Calculated properties

Cu2HfS3 (P21/m), (100) surface, 18.1 Å film by rev-vdW-DF2 => ionization potential (IP) 5.1 eV